DFT results

| Crystal | Symmetry | Functional | B0 [GPa] |
|---|---|---|---|
| Si3Ge2Sn | Imm2 | GFN1-xTB (tight binding) | 75 |